Computed values

A freestanding sheet of r-boron nitride (layer number N = 1) was studied in LDA, where its cleavage energy equals 0.17 J/m^2.